Simulation summary

Formula; Space group; Case; Method; Mean S–Zr distance (defect S to 2 Zr neighbours) [Å]
monoclinic ZrO2; #14; S_O defect, charge 0, at a 3-fold site of O, C1 symmetry; PBEsol at r2SCAN's lattice; 2.405